Relaxed structures from a DFT study of vanadium (V, which isn't a vacancy) on Bi's site in BiSbTe3 (P2/m)

They can include metastable forms and reference structures, such as a clean host or a free molecule. Learned potentials proposed many of the starting structures, and made any amorphous part.

A periodic cell (Bi9Sb10Te30V, charge +2), relaxed in r2SCAN+rVV10:
50
Lattice="-7.5259 8.6777 0.0044 5.0161 4.3389 10.3884 2.5098 8.6777 -10.3928" pbc="T T T"
Sb 1.303 10.805 -8.395
Bi -2.505 13.043 -8.377
Te -3.652 15.489 -6.928
Te 0.092 8.665 -6.687
Te 0.12 12.978 -6.716
Te -1.203 10.85 -3.756
Te -1.208 6.518 -3.748
Te 2.456 8.675 -3.718
Te -5.111 13.013 -3.663
Te 2.474 13.015 -3.695
Te -1.208 15.148 -3.738
Sb 1.248 6.514 -1.969
Bi -2.477 8.677 -2.042
Sb -6.276 10.825 -2.015
Sb 1.248 10.803 -1.992
Bi -2.491 13.019 -2.029
Bi 5.009 12.974 -2.044
Bi -2.501 17.341 -2.012
Sb 1.246 15.168 -1.94
Te -0.011 4.369 0.016
Te 3.766 6.5 0.028
Te 0 8.687 0.007
Te 3.765 10.86 0.015
Te -0.007 12.98 0.031
Te 3.768 15.181 0.035
Te 0.009 17.353 0.008
Te -3.902 6.703 0.137
Te -7.285 8.672 0.196
Te -3.887 10.635 0.169
V -5.027 8.666 1.808
Bi 2.536 4.329 2.018
Sb -1.282 6.469 1.953
Sb -1.27 10.882 1.994
Sb 6.282 10.876 1.992
Sb -1.228 15.222 2.023
Bi 2.474 8.681 2.054
Bi 2.48 13.035 2.067
Te -2.834 8.662 3.383
Te 1.402 1.86 3.471
Te 1.155 6.485 3.738
Te 5.128 8.713 3.704
Te -2.433 13.013 3.715
Te 1.137 10.826 3.772
Te 1.213 15.233 3.778
Te 3.804 6.538 6.645
Te -3.698 10.821 6.628
Te -0.122 8.676 6.715
Te -0.08 13.047 6.684
Bi 2.538 8.671 8.358
Sb -1.262 10.836 8.365

A periodic cell (Bi9Sb10Te30V, atomic moments summing to 1.8 μB), relaxed in r2SCAN+rVV10 with forces of up to 0.10 eV/Å left:
50
Lattice="-7.5259 8.6777 0.0044 5.0161 4.3389 10.3884 2.5098 8.6777 -10.3928" pbc="T T T"
Sb 1.326 10.824 -8.401
Bi -2.501 13.063 -8.359
Te -3.685 15.431 -6.888
Te 0.1 8.67 -6.697
Te 0.111 13.002 -6.691
Te -1.207 6.505 -3.754
Te -1.207 10.853 -3.76
Te 2.441 8.679 -3.708
Te -5.097 13.028 -3.685
Te 2.468 12.996 -3.697
Te -1.212 15.154 -3.733
Sb 1.246 6.499 -1.988
Bi -2.504 8.673 -2.023
Sb -6.297 10.85 -1.976
Sb 1.247 10.807 -1.988
Bi -2.5 13.008 -2.026
Bi 5.027 12.977 -2.033
Bi -2.497 17.326 -2.011
Sb 1.266 15.153 -1.937
Te 0.005 4.338 -0.018
Te 0.004 8.683 0.002
Te 3.749 10.85 0.007
Te 0 13.003 0.013
Te -3.752 15.187 0.009
Te 3.762 15.174 -0.003
Te 0.009 17.341 0
Te -3.856 6.641 0.084
Te -7.37 8.676 0.106
Te -3.843 10.711 0.109
V -5.008 8.674 1.824
Bi 2.494 4.318 2.035
Sb -1.295 6.506 1.992
Sb -1.282 10.86 1.999
Sb 6.305 10.886 1.985
Sb -1.234 15.207 2.011
Bi 2.472 8.672 2.055
Bi 2.483 13.035 2.051
Te -2.717 8.668 3.446
Te 1.356 1.936 3.523
Te 5.125 8.696 3.693
Te -2.433 13.004 3.711
Te 1.164 6.49 3.777
Te 1.16 10.829 3.771
Te 1.209 15.223 3.777
Te 3.793 6.533 6.644
Te -3.7 10.822 6.63
Te -0.112 8.676 6.711
Te -0.085 13.029 6.702
Bi 2.51 8.677 8.361
Sb -1.272 10.835 8.395

A periodic cell (Bi9Sb10Te30V, charge -2), relaxed in r2SCAN+rVV10 with forces of up to 0.14 eV/Å left:
50
Lattice="-7.5259 8.6777 0.0044 5.0161 4.3389 10.3884 2.5098 8.6777 -10.3928" pbc="T T T"
Sb 1.287 10.856 -8.387
Bi -2.508 13.077 -8.376
Te -3.573 15.505 -6.917
Te 0.106 8.682 -6.689
Te 0.117 12.998 -6.708
Te -1.269 6.533 -3.775
Te 2.423 8.711 -3.704
Te -1.228 10.854 -3.744
Te -5.114 13.095 -3.667
Te -1.218 15.147 -3.693
Te 2.495 12.985 -3.64
Sb 1.244 6.511 -2.005
Bi -2.507 8.7 -2.038
Sb 1.315 10.818 -1.961
Bi -2.496 13.001 -2.019
Bi 5.079 13.009 -1.988
Bi -2.466 17.329 -1.997
Sb -6.312 10.864 -1.912
Sb 1.269 15.138 -1.857
Te -0.025 4.33 -0.06
Te 3.731 6.508 -0.001
Te -0.039 8.695 0.021
Te 3.754 10.848 0.021
Te -0.006 13.027 0.027
Te 3.765 15.21 0.01
Te -0.008 17.335 0.011
Te -3.863 6.685 0.126
Te -7.338 8.7 0.133
Te -3.859 10.674 0.133
V -4.985 8.687 1.872
Bi 2.484 4.291 2.004
Sb -1.274 6.506 1.975
Bi 2.483 13.04 2.045
Sb -1.255 15.216 1.997
Bi 2.442 8.694 2.054
Sb -1.284 10.865 2.061
Sb 6.305 10.883 2.051
Te -2.822 8.628 3.375
Te 1.427 1.861 3.481
Te 1.175 6.483 3.745
Te 5.122 8.712 3.696
Te -2.463 13.012 3.715
Te 1.168 10.85 3.782
Te 1.22 15.229 3.755
Te 3.74 6.552 6.68
Te -0.182 8.701 6.713
Te -3.707 10.831 6.661
Te -0.143 13.03 6.702
Bi 2.448 8.728 8.345
Sb -1.259 10.866 8.385

A periodic cell (Bi9Sb10Te30V, charge -2, atomic moments summing to 3.1 μB), relaxed in r2SCAN+rVV10 with forces of up to 0.10 eV/Å left:
50
Lattice="-7.5259 8.6777 0.0044 5.0161 4.3389 10.3884 2.5098 8.6777 -10.3928" pbc="T T T"
Sb 1.34 10.84 -8.409
Bi -2.501 13.071 -8.352
Te -3.668 15.426 -6.879
Te 0.108 8.663 -6.709
Te 0.122 13.002 -6.708
Te -1.216 6.492 -3.762
Te -1.195 10.854 -3.754
Te 2.454 8.7 -3.694
Te 2.475 12.997 -3.681
Te -5.084 13.065 -3.68
Te -1.197 15.15 -3.7
Sb 1.245 6.489 -1.986
Bi -2.507 8.677 -2.03
Sb 1.28 10.815 -1.976
Bi -2.496 12.999 -2.008
Bi 5.031 12.993 -1.999
Bi -2.494 17.332 -1.996
Sb -6.301 10.846 -1.947
Sb 1.27 15.154 -1.901
Te -0.003 4.333 -0.031
Te 3.764 6.506 0.001
Te 0 8.679 0.004
Te 3.752 10.842 0.014
Te 0.011 13.012 0.016
Te 3.776 15.177 0.005
Te 0.015 17.342 0.012
Te -3.845 6.618 0.052
Te -7.395 8.678 0.07
Te -3.841 10.729 0.069
V -5.007 8.682 1.798
Bi 2.482 4.311 2.031
Sb -1.306 6.531 1.968
Sb -1.306 10.823 1.992
Sb 6.336 10.89 2.004
Bi 2.49 13.027 2.046
Sb -1.241 15.197 2.004
Bi 2.475 8.672 2.056
Te 1.354 1.957 3.517
Te -2.713 8.669 3.459
Te 5.123 8.668 3.684
Te -2.455 12.98 3.689
Te 1.152 6.486 3.753
Te 1.165 10.824 3.763
Te 1.214 15.223 3.772
Te -3.716 10.83 6.647
Te 3.777 6.513 6.651
Te -0.135 8.673 6.712
Te -0.093 13.031 6.702
Bi 2.478 8.679 8.349
Sb -1.281 10.851 8.403

A periodic cell (Bi9Sb10Te30V, charge -1, atomic moments summing to 2.5 μB), relaxed in r2SCAN+rVV10:
50
Lattice="-7.5259 8.6777 0.0044 5.0161 4.3389 10.3884 2.5098 8.6777 -10.3928" pbc="T T T"
Sb 1.34 10.836 -8.395
Bi -2.503 13.072 -8.351
Te -3.68 15.415 -6.873
Te 0.109 8.67 -6.702
Te 0.113 13.012 -6.689
Te -1.208 6.504 -3.755
Te -1.214 10.849 -3.758
Te 2.436 8.678 -3.706
Te 2.466 12.982 -3.697
Te -5.092 13.051 -3.685
Te -1.21 15.147 -3.718
Sb 1.246 6.5 -1.989
Bi -2.515 8.674 -2.02
Sb 1.261 10.815 -1.982
Sb -6.304 10.861 -1.969
Bi -2.503 12.993 -2.012
Bi 5.036 12.986 -2.008
Bi -2.494 17.319 -2.004
Sb 1.272 15.144 -1.935
Te 0.003 4.33 -0.028
Te 0.001 8.68 0.003
Te 3.742 10.843 0.004
Te 0.011 13.014 0.001
Te -3.755 15.187 0.008
Te 3.763 15.174 -0.008
Te 0.014 17.337 0.002
Te -3.848 6.629 0.073
Te -7.404 8.675 0.076
Te -3.832 10.734 0.085
V -5.01 8.687 1.811
Bi 2.477 4.314 2.037
Sb -1.303 6.529 1.995
Sb -1.291 10.828 1.996
Sb 6.337 10.884 1.997
Bi 2.49 13.03 2.044
Sb -1.238 15.195 2.006
Bi 2.481 8.677 2.059
Te 1.351 1.96 3.533
Te -2.697 8.672 3.465
Te 5.132 8.674 3.695
Te -2.443 12.991 3.697
Te 1.161 6.499 3.769
Te 1.178 10.829 3.773
Te 1.209 15.218 3.771
Te -3.706 10.826 6.64
Te 3.781 6.524 6.652
Te -0.117 8.674 6.697
Te -0.096 13.029 6.695
Bi 2.486 8.682 8.359
Sb -1.268 10.843 8.389

A periodic cell (Bi9Sb10Te30V, charge +1, atomic moments summing to 1.2 μB), relaxed in r2SCAN+rVV10 with forces of up to 0.15 eV/Å left:
50
Lattice="-7.5259 8.6777 0.0044 5.0161 4.3389 10.3884 2.5098 8.6777 -10.3928" pbc="T T T"
Sb 1.333 10.818 -8.399
Bi -2.501 13.053 -8.368
Te -3.673 15.442 -6.887
Te 0.102 8.67 -6.693
Te 0.125 12.982 -6.703
Te -1.2 6.516 -3.762
Te -1.198 10.856 -3.756
Te 2.449 8.675 -3.715
Te -5.098 13.022 -3.674
Te 2.472 13.003 -3.7
Te -1.202 15.151 -3.731
Sb 1.252 6.508 -1.984
Bi -2.481 8.68 -2.031
Sb -6.283 10.84 -1.991
Sb 1.255 10.805 -1.982
Bi -2.491 13.013 -2.023
Bi 5.016 12.98 -2.05
Bi -2.494 17.335 -2.022
Sb 1.26 15.156 -1.93
Te 0.004 4.346 -0.001
Te 0.012 8.685 0.002
Te 3.761 10.853 0.006
Te 0.007 13.003 0.014
Te -3.746 15.191 0.012
Te 3.784 15.18 0.011
Te 0.013 17.346 0.005
Te -3.854 6.656 0.108
Te -7.338 8.658 0.14
Te -3.855 10.696 0.117
V -5.027 8.659 1.794
Bi 2.514 4.322 2.027
Sb -1.285 6.496 1.992
Sb -1.286 10.849 2.008
Sb 6.301 10.882 2
Sb -1.225 15.213 2.016
Bi 2.481 8.676 2.066
Bi 2.483 13.032 2.055
Te 1.391 1.909 3.512
Te -2.757 8.656 3.45
Te 5.128 8.691 3.708
Te -2.428 13.001 3.71
Te 1.168 6.486 3.776
Te 1.156 10.827 3.777
Te 1.213 15.219 3.779
Te 3.801 6.533 6.628
Te -3.681 10.83 6.626
Te -0.102 8.678 6.702
Te -0.073 13.038 6.69
Bi 2.539 8.669 8.34
Sb -1.245 10.834 8.365

A periodic cell (Bi19Sb20Te60V, atomic moments summing to 1.8 μB), relaxed in r2SCAN+rVV10:
100
Lattice="10.0357 4.3389 -10.3972 -2.5098 13.0166 10.3928 12.5419 4.3389 10.384" pbc="T T T"
Te 11.379 6.237 -6.903
Te 7.61 4.325 -6.708
Te 13.873 6.516 -3.758
Te 9.972 4.345 -3.697
Te 6.317 6.466 -3.718
Te 9.978 8.669 -3.694
Bi 5.018 4.312 -1.997
Sb 8.772 6.485 -1.986
Sb 16.296 6.497 -1.979
Bi 12.544 8.674 -2.023
Sb 8.762 10.829 -1.995
Te 7.521 4.336 0
Te 3.758 6.494 0.001
Te 11.282 6.502 0.007
Te 7.528 8.672 -0.004
Te 15.053 8.684 0.006
Te 11.286 10.845 -0.014
Te 18.828 10.851 0.002
Te 7.523 13.005 -0.022
Te 3.687 2.044 0.085
Te 11.196 15.329 0.099
Te 7.691 17.357 0.098
V 10.021 17.343 1.773
Bi 2.494 4.288 2.024
Bi 10.005 4.322 2.037
Sb 6.277 6.498 1.992
Sb 13.81 6.502 1.981
Bi 2.49 8.658 2.038
Bi 10.018 8.686 2.027
Bi 17.558 8.666 2.026
Sb 13.801 10.845 1.989
Sb 21.379 10.816 1.97
Sb 6.284 10.85 1.99
Bi 10.01 13.048 2.023
Bi 17.551 13.024 2.037
Sb 6.332 15.207 1.993
Sb 13.757 15.19 1.979
Te 12.287 17.342 3.418
Te 8.848 15.406 3.501
Te 5.074 4.315 3.684
Te 8.71 6.504 3.748
Te 16.242 6.498 3.741
Te 5.082 8.669 3.682
Te 12.607 8.664 3.676
Te 16.238 10.836 3.738
Te 8.708 10.86 3.747
Te 5.107 13.017 3.678
Te 12.595 13.015 3.678
Te 20.167 12.971 3.671
Te 16.194 15.19 3.734
Te 1.179 6.474 3.759
Te 3.82 10.856 6.648
Te 11.355 10.857 6.639
Te 11.353 15.192 6.636
Te 18.867 15.168 6.628
Te 3.829 6.54 6.682
Te 11.357 6.513 6.652
Te -0.077 8.704 6.721
Te 7.455 8.693 6.716
Te 14.99 8.679 6.715
Te 7.465 13.043 6.695
Te 14.984 13.022 6.704
Te 3.821 15.191 6.65
Te 14.959 17.367 6.693
Te 7.481 4.366 6.754
Bi 10.059 4.335 8.379
Sb 13.787 6.511 8.399
Bi 2.513 8.685 8.371
Bi 10.045 8.689 8.366
Sb -1.264 10.846 8.41
Sb 13.782 10.847 8.401
Sb 6.255 10.871 8.396
Bi 2.511 13.021 8.367
Bi 10.042 13.023 8.355
Bi 17.562 12.998 8.372
Sb 6.262 15.186 8.397
Sb 13.773 15.183 8.389
Bi 17.558 17.338 8.351
Bi 10.047 17.362 8.35
Sb 6.279 6.539 8.453
Te 5.003 8.698 10.398
Te 12.538 8.673 10.382
Te 8.776 10.849 10.388
Te 5.007 13.017 10.386
Te 12.538 13.007 10.387
Te 8.775 15.187 10.388
Te 16.298 15.178 10.384
Te 12.541 17.351 10.391
Te 16.302 19.52 10.37
Sb 11.302 10.839 12.385
Bi 7.496 13.02 12.413
Sb 3.714 15.157 12.374
Sb 11.296 15.181 12.375
Bi 15.056 17.357 12.413
Te 10.092 13.001 14.068
Te 6.166 15.16 14.139
Te 13.73 15.178 14.128
Te 10.097 17.34 14.068
Te 8.859 15.192 17.05
Te 12.473 17.361 17.091

A periodic cell (Bi19Sb20Te60V, charge +1, atomic moments summing to 1.2 μB), relaxed in r2SCAN+rVV10:
100
Lattice="10.0357 4.3389 -10.3972 -2.5098 13.0166 10.3928 12.5419 4.3389 10.384" pbc="T T T"
Te 11.375 6.235 -6.896
Te 7.603 4.321 -6.7
Te 13.873 6.51 -3.76
Te 9.966 4.341 -3.695
Te 6.312 6.461 -3.712
Te 9.973 8.668 -3.694
Bi 5.024 4.312 -1.995
Sb 8.779 6.492 -1.991
Sb 16.289 6.488 -1.98
Bi 12.549 8.674 -2.023
Sb 8.756 10.827 -1.991
Te 7.511 4.328 0.014
Te 3.757 6.491 0.009
Te 11.28 6.499 0.012
Te 7.523 8.666 0.003
Te 15.048 8.684 0.014
Te 11.283 10.842 -0.012
Te 18.822 10.853 0.009
Te 7.528 13.005 -0.014
Te 3.671 2.017 0.108
Te 11.205 15.326 0.102
Te 7.712 17.352 0.129
V 10.014 17.346 1.762
Bi 2.49 4.292 2.039
Bi 10.015 4.327 2.038
Sb 6.275 6.503 2
Sb 13.808 6.506 1.988
Bi 2.495 8.661 2.045
Bi 10.021 8.684 2.034
Bi 17.55 8.671 2.03
Sb 6.293 10.847 1.986
Sb 13.795 10.849 1.998
Sb 21.376 10.814 1.991
Bi 10.014 13.048 2.023
Bi 17.549 13.022 2.05
Sb 6.32 15.209 1.998
Sb 13.758 15.189 1.983
Te 12.265 17.342 3.402
Te 8.854 15.425 3.487
Te 5.077 4.313 3.686
Te 16.237 6.498 3.745
Te 5.088 8.676 3.689
Te 12.608 8.667 3.683
Te 16.232 10.834 3.745
Te 8.709 10.86 3.748
Te 5.114 13.027 3.668
Te 12.592 13.023 3.686
Te 20.175 12.967 3.683
Te 16.197 15.191 3.746
Te 1.18 6.48 3.768
Te 8.715 6.499 3.753
Te 3.824 10.85 6.649
Te 11.353 10.859 6.643
Te 11.351 15.196 6.634
Te 18.864 15.165 6.629
Te 3.827 6.542 6.684
Te 11.365 6.511 6.665
Te -0.082 8.702 6.725
Te 7.465 8.685 6.722
Te 14.978 8.653 6.739
Te 7.463 13.043 6.697
Te 14.977 13.006 6.709
Te 3.821 15.187 6.653
Te 14.963 17.367 6.695
Te 7.479 4.362 6.755
Bi 10.044 4.33 8.377
Sb 13.782 6.499 8.403
Bi 2.51 8.683 8.377
Bi 10.047 8.692 8.38
Sb -1.263 10.839 8.413
Sb 13.771 10.844 8.419
Sb 6.263 10.864 8.397
Bi 2.516 13.011 8.367
Bi 10.041 13.025 8.355
Bi 17.551 12.997 8.376
Sb 6.26 15.178 8.402
Sb 13.775 15.18 8.388
Bi 17.557 17.334 8.356
Bi 10.042 17.354 8.355
Sb 6.278 6.538 8.46
Te 5.005 8.697 10.4
Te 12.538 8.669 10.396
Te 8.775 10.85 10.393
Te 5.007 13.012 10.389
Te 12.54 13.005 10.392
Te 8.773 15.182 10.392
Te 16.295 15.175 10.387
Te 12.542 17.347 10.394
Te 16.305 19.52 10.383
Sb 11.308 10.841 12.391
Bi 7.497 13.014 12.414
Sb 3.717 15.171 12.367
Sb 11.29 15.178 12.381
Bi 15.044 17.355 12.414
Te 10.088 12.998 14.074
Te 6.147 15.159 14.127
Te 13.724 15.179 14.133
Te 10.095 17.337 14.075
Te 8.857 15.19 17.057
Te 12.468 17.361 17.098

A periodic cell (Bi19Sb20Te60V, atomic moments summing to 1.8 μB), relaxed in r2SCAN+rVV10:
100
Lattice="10.0357 4.3389 -10.3972 -2.5098 13.0166 10.3928 12.5419 4.3389 10.384" pbc="T T T"
Te 11.362 6.279 -6.887
Te 7.616 4.323 -6.711
Te 13.874 6.514 -3.755
Te 9.97 4.34 -3.69
Te 6.324 6.469 -3.73
Te 9.975 8.632 -3.699
Bi 5.03 4.325 -2.021
Sb 8.778 6.487 -1.976
Sb 16.294 6.501 -1.986
Bi 12.548 8.673 -2.024
Sb 8.768 10.822 -2.005
Te 7.51 4.323 0.011
Te 3.764 6.496 -0.004
Te 11.279 6.503 0.013
Te 7.521 8.67 0.002
Te 15.056 8.682 0.008
Te 11.293 10.848 -0.011
Te 7.517 13.002 -0.03
Te 3.672 2.011 0.108
Te 11.209 15.314 0.072
Te 7.693 17.356 0.094
V 10.027 17.36 1.754
Bi 2.489 4.297 2.033
Bi 10.006 4.328 2.038
Sb 6.271 6.498 2
Sb 13.808 6.507 1.995
Bi 2.492 8.651 2.038
Bi 10.014 8.696 2.036
Bi 17.558 8.677 2.025
Sb 6.286 10.85 1.999
Sb 21.401 10.813 1.993
Sb 13.805 10.858 1.989
Bi 17.55 13.025 2.047
Bi 10.023 13.054 2
Sb 6.335 15.211 1.973
Sb 13.743 15.205 1.977
Te 12.301 17.352 3.422
Te 8.866 15.438 3.466
Te 5.075 4.326 3.697
Te 16.241 6.505 3.745
Te 5.081 8.68 3.695
Te 12.608 8.684 3.684
Te 12.593 13.034 3.681
Te 20.157 12.989 3.689
Te 5.118 13.05 3.671
Te 16.192 15.195 3.749
Te 1.174 6.481 3.772
Te 8.71 6.511 3.755
Te 16.235 10.839 3.75
Te 8.704 10.875 3.757
Te 3.833 10.843 6.636
Te 11.355 10.852 6.639
Te 3.832 15.189 6.64
Te 11.352 15.199 6.63
Te 18.876 15.162 6.623
Te 7.48 4.346 6.734
Te 3.816 6.529 6.665
Te 11.374 6.508 6.655
Te -0.071 8.675 6.709
Te 7.457 8.679 6.706
Te 14.978 8.651 6.714
Te 7.47 13.039 6.691
Te 14.977 13.004 6.695
Te 14.949 17.356 6.686
Bi 17.557 17.337 8.341
Bi 10.042 4.336 8.371
Sb 6.274 6.539 8.448
Sb 13.79 6.501 8.388
Bi 2.519 8.682 8.367
Bi 10.039 8.688 8.37
Sb -1.259 10.831 8.398
Sb 13.774 10.844 8.407
Sb 6.269 10.863 8.396
Bi 2.517 13.006 8.356
Bi 10.045 13.028 8.357
Bi 17.557 13.007 8.372
Sb 6.266 15.186 8.398
Sb 13.775 15.181 8.386
Bi 10.042 17.36 8.36
Te 8.774 6.515 10.388
Te 5.021 8.69 10.383
Te 12.534 8.671 10.385
Te 8.775 10.849 10.39
Te 5.01 13.019 10.386
Te 12.539 13.006 10.391
Te 8.774 15.186 10.394
Te 16.296 15.173 10.387
Te 12.544 17.351 10.395
Te 16.318 19.519 10.385
Sb 11.297 10.826 12.403
Bi 7.492 13.009 12.425
Sb 3.713 15.168 12.38
Sb 11.291 15.174 12.388
Bi 15.045 17.349 12.422
Te 10.089 13.011 14.085
Te 6.147 15.168 14.134
Te 13.727 15.175 14.141
Te 10.09 17.348 14.079
Te 8.844 15.185 17.038
Te 12.472 17.35 17.076

A periodic cell (Bi19Sb20Te60V, charge -1, atomic moments summing to 2.5 μB), relaxed in r2SCAN+rVV10:
100
Lattice="10.0357 4.3389 -10.3972 -2.5098 13.0166 10.3928 12.5419 4.3389 10.384" pbc="T T T"
Te 11.346 6.289 -6.858
Te 7.615 4.336 -6.707
Te 13.869 6.516 -3.765
Te 9.973 4.335 -3.705
Te 6.317 6.465 -3.735
Te 9.97 8.648 -3.705
Bi 5.013 4.308 -2.005
Sb 8.764 6.483 -1.988
Sb 16.31 6.513 -1.996
Bi 12.546 8.683 -2.039
Sb 8.771 10.826 -2.013
Te 7.523 4.336 -0.011
Te 3.758 6.499 -0.007
Te 11.283 6.504 0.004
Te 7.523 8.669 -0.002
Te 15.05 8.682 0.003
Te 11.288 10.846 -0.012
Te 7.517 13.003 -0.022
Te 3.691 2.052 0.073
Te 11.213 15.306 0.071
Te 7.659 17.356 0.074
V 10.025 17.354 1.811
Bi 2.486 4.282 2.04
Bi 10 4.323 2.034
Sb 6.274 6.492 1.992
Sb 13.807 6.509 1.988
Bi 2.49 8.657 2.036
Bi 10.016 8.69 2.031
Bi 17.562 8.676 2.014
Sb 21.398 10.818 1.996
Sb 6.283 10.851 2
Sb 13.804 10.863 1.982
Bi 17.549 13.027 2.036
Bi 10.01 13.063 2.021
Sb 6.348 15.205 1.997
Sb 13.753 15.228 1.996
Te 8.842 15.399 3.53
Te 12.343 17.356 3.472
Te 5.072 4.325 3.696
Te 16.245 6.513 3.743
Te 5.08 8.673 3.688
Te 12.609 8.69 3.682
Te 16.236 10.85 3.743
Te 5.106 13.031 3.69
Te 12.593 13.043 3.681
Te 20.15 13.003 3.687
Te 1.181 6.485 3.761
Te 8.703 6.51 3.753
Te 8.708 10.873 3.753
Te 16.207 15.205 3.751
Te 11.358 6.499 6.643
Te 3.825 10.846 6.64
Te 11.356 10.844 6.627
Te 3.822 15.179 6.64
Te 11.353 15.191 6.622
Te 18.876 15.164 6.621
Te 7.487 4.342 6.729
Te 3.815 6.535 6.664
Te -0.067 8.679 6.715
Te 7.455 8.673 6.702
Te 14.983 8.662 6.705
Te 7.468 13.029 6.683
Te 14.983 13.01 6.689
Te 14.96 17.352 6.679
Bi 10.046 13.026 8.348
Bi 17.56 17.345 8.336
Bi 10.052 17.371 8.346
Bi 10.061 4.339 8.38
Sb 6.269 6.536 8.449
Sb 13.784 6.496 8.409
Bi 2.512 8.694 8.379
Bi 10.043 8.682 8.359
Sb -1.265 10.848 8.418
Sb 13.785 10.841 8.394
Sb 6.264 10.861 8.387
Bi 2.509 13.013 8.369
Bi 17.563 13 8.365
Sb 6.262 15.19 8.384
Sb 13.779 15.186 8.378
Te 8.77 6.517 10.381
Te 5.024 8.688 10.383
Te 12.541 8.678 10.377
Te 8.777 10.851 10.386
Te 5.015 13.02 10.381
Te 12.539 13.012 10.386
Te 8.777 15.188 10.387
Te 16.298 15.178 10.383
Te 12.542 17.354 10.392
Te 16.297 19.52 10.369
Sb 11.297 10.835 12.399
Bi 7.495 13.017 12.426
Sb 3.714 15.145 12.395
Sb 11.295 15.183 12.379
Bi 15.056 17.355 12.416
Te 10.093 13.017 14.081
Te 6.169 15.171 14.149
Te 13.729 15.185 14.135
Te 10.093 17.356 14.075
Te 8.847 15.187 17.036
Te 12.469 17.35 17.085

A periodic cell (Bi9Sb10Te30V, charge +1, net moment 1 μB), relaxed in HSE06:
50
Lattice="-7.5259 8.6777 0.0044 5.0161 4.3389 10.3884 2.5098 8.6777 -10.3928" pbc="T T T"
Sb 1.339 10.828 -8.404
Bi -2.503 13.063 -8.364
Te -3.672 15.438 -6.922
Te 0.118 8.672 -6.721
Te 0.121 13.003 -6.722
Te -1.19 6.516 -3.732
Te 2.43 8.669 -3.679
Te -1.193 10.852 -3.73
Te 2.471 13.008 -3.66
Te -1.197 15.139 -3.679
Te -5.114 13.007 -3.648
Sb 1.257 6.489 -1.987
Bi -2.478 8.677 -2.035
Sb -6.281 10.838 -1.983
Sb 1.262 10.799 -1.978
Bi -2.488 13.011 -2.018
Bi 5.008 12.977 -2.039
Bi -2.499 17.329 -2.005
Sb 1.268 15.159 -1.918
Te 0.001 4.339 -0.012
Te 0.011 8.678 -0.005
Te 3.76 10.846 -0.007
Te 0.014 13.009 0.003
Te -3.753 15.183 0.008
Te 3.769 15.178 0.001
Te 0.023 17.341 0.001
Te -3.856 6.661 0.115
Te -7.359 8.665 0.13
Te -3.848 10.699 0.117
V -5.025 8.673 1.747
Bi 2.491 4.311 2.026
Sb -1.296 6.519 2.011
Sb -1.29 10.834 2.016
Sb 6.329 10.901 2.006
Bi 2.485 13.031 2.038
Sb -1.234 15.216 2.015
Bi 2.488 8.686 2.061
Te -2.734 8.67 3.418
Te 1.37 1.907 3.487
Te 1.168 6.493 3.74
Te 5.132 8.679 3.682
Te -2.436 12.99 3.673
Te 1.204 15.204 3.742
Te 1.171 10.829 3.751
Te 3.806 6.536 6.664
Te -0.087 8.694 6.743
Te -3.674 10.831 6.662
Te -0.085 13.043 6.709
Bi 2.535 8.661 8.351
Sb -1.243 10.84 8.367

A periodic cell (Bi9Sb10Te30V, net moment 2 μB), relaxed in HSE06:
50
Lattice="-7.5259 8.6777 0.0044 5.0161 4.3389 10.3884 2.5098 8.6777 -10.3928" pbc="T T T"
Sb 1.337 10.831 -8.409
Bi -2.501 13.07 -8.372
Te -3.67 15.444 -6.935
Te 0.115 8.667 -6.74
Te 0.109 13.006 -6.728
Te -1.204 6.503 -3.713
Te 2.422 8.675 -3.663
Te -1.204 10.844 -3.718
Te 2.466 13.011 -3.65
Te -1.206 15.136 -3.672
Te -5.115 13.021 -3.642
Sb 1.246 6.495 -1.979
Bi -2.505 8.669 -2.012
Sb -6.294 10.846 -1.971
Sb 1.247 10.803 -1.978
Bi -2.502 13.004 -2.015
Bi 5.012 12.975 -2.014
Bi -2.504 17.321 -1.992
Sb 1.273 15.158 -1.922
Te 0.002 4.339 -0.019
Te 0.004 8.686 -0.001
Te 3.758 10.848 0.003
Te 0.004 13.003 0.011
Te -3.758 15.182 0.009
Te 3.758 15.178 -0.004
Te 0.012 17.336 -0.002
Te -3.858 6.652 0.097
Te -7.363 8.682 0.109
Te -3.85 10.699 0.118
V -5.023 8.679 1.77
Bi 2.489 4.311 2.022
Sb -1.301 6.514 1.994
Bi 2.474 8.679 2.039
Sb -1.282 10.859 1.998
Sb 6.317 10.891 1.982
Bi 2.487 13.04 2.03
Sb -1.236 15.212 2.004
Te -2.74 8.67 3.389
Te 1.354 1.93 3.484
Te 1.162 6.497 3.725
Te 5.13 8.695 3.653
Te 1.166 10.839 3.729
Te -2.433 13 3.669
Te 1.204 15.218 3.733
Te 3.799 6.533 6.691
Te -3.688 10.826 6.686
Te -0.094 13.026 6.732
Te -0.103 8.678 6.755
Bi 2.518 8.668 8.37
Sb -1.261 10.829 8.399
